Calculations on Ga3AlPAs3 (space group Pc) with r2SCAN yield a theoretical electronic gap between occupied and empty levels of 0.153 eV.